{"compound": "thermal ALD of Ni on Ni(111) from Ni(acac)2, then H2", "system": "doses: 10 Pa for 2 s then 100 Pa for 10 s, with 5 s purges, acac: acetylacetonate", "method": "a mean-field microkinetic model on optB88-vdW//rev-vdW-DF2 (worse than guessing on published processes)", "remark": "this model missed its lab check; the model has no sink for the precursor's carbon, so any that stays limits growth; no growth of Ni, with solid C favoured; that may be false, as this functional puts deposition too far uphill", "net GPC (Ni, 100 °C) [atoms/nm²]": 0.0052}